Calculations on triclinic C16H19BrO3 (P-1, no. 2) with r2SCAN+rVV10 yield a calculated Eg of 3.62 eV.
Calculations on SrGaPaO5 (C2/c) with HSE06 yield a calculated Eg of 5.38 eV.
With HSE06, we obtain for cubic yttrium copper cobalt oxide (YCu4Co3O12) (Im-3, no. 204) a calculated Eg of 1.99 eV.
With HSE06, we obtain for monoclinic RuOF2 (P21/c, no. 14) a calculated Eg of 2.03 eV.